Computed values

Compound & Space group & Case & Functional & Result \\
\hline
RbSiH$_2$ & C2 & ε$_{biax}$ = +1% in the (100) plane & WC & calculated minimum direct band gap 2.305 eV \\
KScSe$_2$ & R-3m & - & PET-OMAD-S (machine-learned potential) & mean κ$_{lat}$ (T = 300 K) 4.124 W/m-K; basal-plane (⊥ c) lattice thermal conductivity at T = 300 K 4.726 W/m-K; κ$_{ph}$ ∥ c at 300 K 2.921 W/m-K; Tr(κ$_L$)/3 at 300 K with zero isotopic mass variance 4.205 W/m-K \\
SrB2C2 & I4/mcm & - & WC & calculated electronic band gap 0.27 eV \\
Ba2SiO4 & Fddd & on the lattice of Sr2SiO4 & DFT-PBEsol & calculated electronic band gap 4.37 eV \\